{"formula": "underdense amorphous InGaZnO4 of density 5.24 g/cm³", "case": "Ga atom (neighbours O at 1.84, 1.85, 1.89 and 2.03 Å; nearest metal In at 3.02 Å; 1.76 Å from the defect) at an O vacancy (charge +1; the missing O was bonded to 2 Ga and 1 Zn; nearest metals Ga at 1.8 Å, Ga at 1.8 Å, Zn at 2.2 Å, Ga at 3.2 Å and In at 3.4 Å)", "xc": "r2SCAN meta-GGA", "remark": "not checked against measurements; a learned potential made the glass; this method's Ga and In couplings were 30 to 70% too small in two measured radicals; the isotropic part lacks core polarization; this form is never the stable one in HSE06", "isotropic average Tr(A)/3 of the ⁶⁹Ga hyperfine tensor [MHz]": 534, "principal value of A(⁶⁹Ga) with the smallest magnitude [MHz]": 505, "gallium-69 principal hyperfine parameter A of intermediate magnitude [MHz]": 508, "principal ⁶⁹Ga HFCC (largest in magnitude) [MHz]": 589}
{"formula": "SiO2(101) (α-cristobalite, 4.9 F nm⁻²)", "case": "C atom (bonded to 3 H and Al; one of 2 alike) of intact adsorbed AlMe2Cl, at a coverage of 0.61/nm²", "xc": "r2SCAN+rVV10", "C-H bond distance [angstrom]": 1.09, "C-Al bond distance [angstrom]": 1.94, "vertical position with respect to the top non-H surface atom prior to adsorption [angstrom]": 2.3}
{"formula": "unsupported (101) nanosheet comprising 16 cationic layers of orthorhombic Pca21-HfO2", "case": "bare slab, polar direction along c, face labels follow the polarization of the bulk-truncated structure", "xc": "r2SCAN+rVV10", "remark": "not checked against measurements; the film left that phase as it relaxed, and what it became depends on the search; the phase may yet survive in DFT; a lower form may have been missed", "mean cation–anion bond length in cation layer 13 (numbered from the positively polarized face) [angstrom]": 2.130, "mean cation–anion bond length in cation layer 14 (numbered from the positively polarized face) [angstrom]": 2.125, "mean cation–anion bond length in cation layer 15 (numbered from the positively polarized face) [angstrom]": 2.125, "mean cation–anion bond length in cation layer 16 (numbered from the positively polarized face) [angstrom]": 2.060}
{"formula": "the reaction NH2NH* → NH2* + NH* on Ru(0001)", "xc": "harmonic transition-state theory on optB88-vdW//rev-vdW-DF2", "remark": "the same calculation in rev-vdW-DF2 missed its lab check on barriers", "log10 of the forward rate coefficient in s⁻¹ at 200 °C": 8.7, "log10 of the forward rate coefficient in s⁻¹ at 300 °C": 9.6, "log10 of the forward rate coefficient in s⁻¹ at 400 °C": 10.2, "log10 of the reverse rate coefficient in s⁻¹ per surface site at 300 °C, for unit coverages of the reacting species": -5.6}
{"formula": "Co_2 adsorbed on Si(100)-(2×1) with every dimer terminated as NH2–Si–Si–H and all NH2 ends on the same side of the row", "case": "best structure found, including reacted configurations", "xc": "HSE06+D3(BJ)//r2SCAN+rVV10", "remark": "the same calculation in r2SCAN+rVV10 missed its lab check; an atom lies within the surface; it reacts with the surface, and a lower structure may well be missing; the program warned about an electronic state", "cluster binding energy per atom vs. separated adatoms on the surface (positive = bound) [eV]": 0.26, "Eb = (E_slab + n E_atom − E_cluster/slab)/n [eV]": 2.54}
{"formula": "bare Mo(110)", "case": "MoCl5 adsorbed on a full inhibitor layer of N,N-dimethylaniline (bound by PhNMe2 → C8H10N* + ½ H2; 2.0 per nm²), 1.54 nm² cell", "xc": "r2SCAN+rVV10", "remark": "not checked against measurements", "molecular E_ads, negative for exothermic adsorption [eV]": -3.25}